Computed values

According to r2SCAN-D4//ωB97X-D3(BJ), the gas-phase dissociation SnH(NMe2)2 → Sn(NMe2)2 + H (remark: not checked against measurements) has a bond dissociation energy at 0 K of 1.30 eV.

According to ωB97M-V//PBE0-D3(BJ), the gas-phase reaction TiCl3Br → TiCl2Br + Cl has a BDE_298 of 350.9 kJ/mol, a Gibbs free energy of reaction at 298 K and 1 bar of 308 kJ/mol, a Gibbs free energy of reaction at 500 K and 1 bar of 278 kJ/mol and a Gibbs free energy of reaction at 700 K and 1 bar of 250 kJ/mol.

At the r2SCAN level, an unsupported (111) film with a thickness of 0.92 nm, made of Al [Fm-3m, No. 225] (4-atomic-layer-thick film) shows an optimized spacing between layers 1 and 2, counted from the top surface of 2.332 Å, an optimized spacing between layers 2 and 3, counted from the top surface of 2.311 Å and an optimized spacing between layers 3 and 4, counted from the top surface of 2.332 Å.

At the PBEsol ΔSCF on r2SCAN+rVV10 geometries level, a Cl atom (in Cl3Hf; bonded to Hf; one of 3 alike) of the adsorbed product of the step N-H* + HfCl4 → N-HfCl3* + HCl on amorphous Si3N4 with areal densities of 4.3 × 10¹⁴ NH2/cm² and 4.3 × 10¹⁴ NH/cm² (at a coverage of 0.86/nm²) (remark: not checked against measurements; one small patch, and a learned potential made the glass; the surface is metastable, as it has a lower form; the product may have lower forms) shows a ΔBE(Cl 2p3/2) vs. Cl bonded to Hf in HfCl4(g) of -3.52 eV.

At the transition-state theory on HSE06-D3(BJ)//r2SCAN+rVV10 level, the reaction Zn(CH3)2(g) → ZnCH3* + CH3* (dissociative adsorption) at the two atoms of one dimer (bare As and bare As) on clean (001) surface of GaAs in the c(4×4)β structure (central dimer of the block, 1.28 nm² surface cell) (remark: r2SCAN+rVV10 missed its lab check on barriers; other bonds change too) shows a log₁₀ of the rate of crossing the barrier from the gas, per free site, in s⁻¹, at p = 1 Torr and T = 400 °C of -3.5, a log₁₀ of the rate of crossing the barrier from the gas, per free site, in s⁻¹, at p = 1 Torr and T = 550 °C of -2.5, a log₁₀ of the rate of crossing the barrier from the gas, per free site, in s⁻¹, at p = 1 Torr and T = 700 °C of -1.7, a common logarithm of the rate constant in s⁻¹ for the adsorbed reactant to cross the barrier at 400 °C of 3.2, a common logarithm of the rate constant in s⁻¹ for the adsorbed reactant to cross the barrier at 550 °C of 5.0 and a common logarithm of the rate constant in s⁻¹ for the adsorbed reactant to cross the barrier at 700 °C of 6.2.

At the DD-r2SCAN level, Al on Si's site next to a vacancy of Si in diamond cubic Si [Fd-3m] (in the lowest form on its migration path) (remark: the same calculation in r2SCAN missed its lab check) shows a relaxation volume in charge state 0 of -19.8 Å3.

At the r2SCAN+rVV10 level, polar orthorhombic (Pca21) ZrO2 with Ta on 3.12% of the cation sites and N on 1.56% of the anion sites (stress-free, Zr31TaO63N SQS supercell, one configuration) (remark: not checked against measurements) shows an orientationally averaged ε∞ of 5.14.

At the r2SCAN+rVV10 level, the etch step (*Ge)2GeF2 + HF(g) + NH3(g) → (*Ge)GeF3 + *GeH + NH3(g) (HF breaking the Ge-Ge back bond, with NH3 as the proton's relay; once the site has reacted with 1 HF) on Ge(111), with one H on each top Ge atom (1.25 nm² cell) shows a change in zero-point energy from the adsorbed reactant to the transition state of -0.10 eV, a zero-point energy difference, transition state minus isolated reactants of 0.06 eV, a ZPE correction to the coadsorption energy of both molecules before reaction of 0.16 eV and a zero-point energy correction to the reaction energy from separated reactants to separated products of 0.01 eV.